First-principles data

crystal	system	theory	remark	Fermi-contact hyperfine coupling a for silicon-29 [MHz]	b(²⁹Si) (A∥ = a + 2b) [MHz]
Si	complex formed by a single vacancy and a substitutional In impurity (Va<sub>Si</sub>–In<sub>Si</sub>), charge -2, spin 1/2, about C2h symmetry, nucleus: Si with 4 Si at 2.35 to 2.36 Å, 3.92 Å from the atom with the most spin, mean of 4 alike	DD-PBE0 on HSE06 geometries	rough, as it's sensitive to the k-mesh; the isotropic part lacks core polarization	-6.72	-2.02